First-principles data

| Formula | Symmetry | Functional | Volume per atom [Å3/atom] |
|---|---|---|---|
| BaHfS3 | P63/mmc | r2SCAN | 25.3 |
| cubic MoSCl | F4̄3m | r²SCAN+rVV10 | 19.0 |
| hexagonal ScTi₂B₆ | P6/mmm | r2SCAN | 9.0 |
| orthorhombic Cs₃AgAu₃ | Cmcm | r²SCAN+rVV10 | 33.1 |
| tetragonal MoO(OH) | I4/m | r²SCAN+U | 11.9 |
| MgNiO2 | R-3m | r²SCAN+U | 9.2 |
| rhombohedral Na₁₁LiAl₄F₂₄ | R3̄ | r2SCAN | 11.4 |
| Li2WN2 | P63/mmc | r2SCAN | 8.7 |